When ordered K0.5Li0.5Br (space group Cmc2_1) is calculated with r2SCAN, for one domain at 0 K, the size of the longitudinal piezoelectric coefficient d along c is 10.4 pC/N. When TiPN3 (space group Cc) is calculated with r2SCAN, for one domain at 0 K, the size of the longitudinal piezoelectric coefficient d along c is 1.6 pC/N. When Li4(BH4)Cl3 (space group P31c) is calculated with r2SCAN, for one domain at 0 K, the size of the longitudinal piezoelectric coefficient d along c is 16.7 pC/N. When BaNbVO6 (space group Pc) is calculated with r2SCAN, for one domain at 0 K, the size of the longitudinal piezoelectric coefficient d along c is 3.8 pC/N. We ran r2SCAN, for one domain at 0 K on Li2CdSiO4 (space group I-42m) and found that its size of the longitudinal piezoelectric coefficient d along c is 0.0 pC/N. We ran r2SCAN, for one domain at 0 K on sodium tetrafluoroborate (space group I-42m) and found that its size of the longitudinal piezoelectric coefficient d along c is 0.0 pC/N. We ran a symmetry test for piezoelectricity on thallium lead iodide (space group Cmcm) and found that its size of the longitudinal piezoelectric coefficient d along c is 0.0 pC/N, its largest coupling of a longitudinal thickness vibration is 0.0 %, its largest longitudinal piezoelectric strain coefficient is 0.0 pC/N, its largest longitudinal piezoelectric stress coefficient is 0.00 C/m², its largest transverse coefficient e31,f of a clamped film is 0.00 C/m² and its largest longitudinal piezoelectric voltage coefficient is 0 mV m/N. We ran r2SCAN, for one domain at 0 K on TbBS3 (space group Pna21) and found that its size of the longitudinal piezoelectric coefficient d along c is 0.3 pC/N. We ran r2SCAN, for one domain at 0 K on La2NSeF (space group P3m1) and found that its size of the longitudinal piezoelectric coefficient d along c is 3.2 pC/N. We ran r2SCAN, for one domain at 0 K on silver zinc phosphate (space group I-4) and found that its size of the longitudinal piezoelectric coefficient d along c is 0.0 pC/N. We ran a symmetry test for piezoelectricity on sodium thiocyanate (space group Pnma) and found that its size of the longitudinal piezoelectric coefficient d along c is 0.0 pC/N, its largest coupling of a longitudinal thickness vibration is 0.0 %, its largest longitudinal piezoelectric strain coefficient is 0.0 pC/N, its largest longitudinal piezoelectric stress coefficient is 0.00 C/m², its largest transverse coefficient e31,f of a clamped film is 0.00 C/m² and its largest longitudinal piezoelectric voltage coefficient is 0 mV m/N. When cesium iodate (space group R3m) is calculated with r2SCAN, for one domain at 0 K, the size of the longitudinal piezoelectric coefficient d along c is 14.1 pC/N. We ran r2SCAN+rVV10, for one domain at 0 K on Li2HgSeI2 (space group Cmc2_1) and found that its size of the longitudinal piezoelectric coefficient d along c is 6.7 pC/N. When SrAcAlO4 (space group C2/m) is calculated with a symmetry test for piezoelectricity, the size of the longitudinal piezoelectric coefficient d along c is 0.0 pC/N, the largest coupling of a longitudinal thickness vibration is 0.0 %, the largest longitudinal piezoelectric strain coefficient is 0.0 pC/N, the largest longitudinal piezoelectric stress coefficient is 0.00 C/m², the largest transverse coefficient e31,f of a clamped film is 0.00 C/m² and the largest longitudinal piezoelectric voltage coefficient is 0 mV m/N. We ran r2SCAN+rVV10, for one domain at 0 K on Ba2CdCl6 (space group P-62m) and found that its size of the longitudinal piezoelectric coefficient d along c is 0.0 pC/N. When rhombohedral lead zirconate (space group R3m) is calculated with PBEsol, for one domain at 0 K, the size of the longitudinal piezoelectric coefficient d along c is 4.8 pC/N. We ran r2SCAN, for one domain at 0 K on Cs3Pb2F7 (space group Pc) and found that its size of the longitudinal piezoelectric coefficient d along c is 11.0 pC/N. We ran r2SCAN, for one domain at 0 K on barium zincate (space group P3_121) and found that its size of the longitudinal piezoelectric coefficient d along c is 0.0 pC/N. When Sm3SbO7 (space group Amm2) is calculated with r2SCAN, for one domain at 0 K, the size of the longitudinal piezoelectric coefficient d along c is 41.6 pC/N. We ran r2SCAN, for one domain at 0 K on GaPO4 (space group C2221) and found that its size of the longitudinal piezoelectric coefficient d along c is 0.0 pC/N. When Ca4Ga3Al3O13 (space group P-43n) is calculated with r2SCAN, for one domain at 0 K, the size of the longitudinal piezoelectric coefficient d along c is 0.0 pC/N. When HoCuSnCl6 (space group R3) is calculated with PBEsol, for one domain at 0 K, the size of the longitudinal piezoelectric coefficient d along c is 31.2 pC/N. We ran r2SCAN+rVV10, for one domain at 0 K on RbNa2Nb3O9 (space group Pmc2_1) and found that its size of the longitudinal piezoelectric coefficient d along c is 19.7 pC/N. We ran PBEsol, for one domain at 0 K on BaAlO(BO3) (space group P3) and found that its size of the longitudinal piezoelectric coefficient d along c is 52.4 pC/N.